DFT results

compound	symmetry	functional	result
RbCrCl₃	#2	r2SCAN+U+rVV10 and HSE06	max. polar LO freq. 341 cm⁻¹
YAB (yttrium aluminium borate)	#155	DFT-r2SCAN	hole Fröhlich mass 20 m0; Frohlich mass (electron) 4.1 m0